DFT results

When Sc2Co2Pd2CdIn (P4mm) is calculated with DFT (r2SCAN), the bulk modulus is 110 GPa. When Na3Si3N5 (P21) is calculated with hybrid DFT (HSE06), the volume is 11.3 Å3/atom. When AgBI4 (P-42c) is calculated with DFT (r2SCAN), the net spin moment is 0.00 μ_B/atom. We ran DFT (r2SCAN) on a LiBa$_{3}$Sc$_{2}$InAs$_{2}$O$_{5}$(105) slab (I$\bar{4}$m2) (remark: may be polar) and found that its surface energy per unit area is 0.85 J/m2. We ran r2SCAN+rVV10 on AgSbTe$_{2}$ (P$\bar{3}$m1) and found that its enthalpy of formation is -0.10 eV per atom. Measurements on AgSbTe2 (Fm-3m) find a formation enthalpy of -44.5 kJ/mol (298 K, EMF). When ZrRuO$_{4}$ (Cmmm) is calculated with DFT (r2SCAN), the volume is 11.8 Å3/atom. When Co3Ni6Pd2H5 (P-3m1) is calculated with DFT (r2SCAN), the volume is 8.5 Å3/atom. We ran DFT (r2SCAN) on ReFeNi$_{2}$ (Pmma) and found that its volume is 11.8 Å3/atom.